{"formula": "Ca2FePt7P3", "sg": "I-4m2, No. 119", "case": "double counting: fixed, kelvin: 600", "xc": "PBEsol+DMFT at 600 K with a fixed double counting", "share of the density of states projected onto magnetic ions at the poorer gap edge in dynamical mean-field theory (0 if there is no gap or a wide band sets it) [%]": 0.0}